DFT results

Crystal  Case  Method  Smallest bonded Cu–Cu distance [Å]  Maximum Cu–Cu bond length [Å]  d(Cu–Hf_ads) [Å]
bare Cu(111)  surface Cu atom (bonded to 9 Cu, and to Hf of the adsorbate; 0.1 Å above the adsorbate-free surface's top heavy atom) beside intact adsorbed Hf(NEtMe)4, coverage 0.67 per nm²  r²SCAN+rVV10  2.47  2.57  3.07